{"compound": "FeMn2GeN", "space_group": "P4/mmm", "method": "r2SCAN meta-GGA", "density [g/cm³]": 6.86, "energy above competing phases [meV/atom]": 90, "cohesive energy [eV/atom]": 4.22, "states at Fermi level [per eV per atom]": 0.34}
{"compound": "Sr8Zr7MoO24", "space_group": "P-1", "method": "r2SCAN0", "density [g/cm³]": 5.57, "energy above competing phases [meV/atom]": 0}
{"compound": "ZnCu24Ba7O32", "space_group": "P1", "method": "r2SCAN+U", "density [g/cm³]": 5.41, "energy above competing phases [meV/atom]": 47}
{"compound": "InClF2", "space_group": "Imma", "method": "r2SCAN+rVV10", "density [g/cm³]": 4.65, "cohesive energy [eV/atom]": 3.76}
{"compound": "Ca4Bi2O", "space_group": "I4/mmm", "method": "r2SCAN+rVV10", "density [g/cm³]": 5.41, "energy above competing phases [meV/atom]": -65, "cohesive energy [eV/atom]": 4.16}
{"compound": "Zn2Ba2B6O13", "space_group": "P-1", "method": "r2SCAN+rVV10", "density [g/cm³]": 4.15, "energy above competing phases [meV/atom]": 15, "cohesive energy [eV/atom]": 6.26}
{"compound": "Rh2YSi", "space_group": "P6_3/mmc", "method": "r2SCAN+rVV10", "density [g/cm³]": 8.19, "energy above competing phases [meV/atom]": 9, "cohesive energy [eV/atom]": 6.28, "states at Fermi level [per eV per atom]": 0.33}
{"compound": "AlOs2Ho2", "space_group": "Immm", "method": "r2SCAN meta-GGA", "density [g/cm³]": 12.16, "energy above competing phases [meV/atom]": 29, "states at Fermi level [per eV per atom]": 0.71}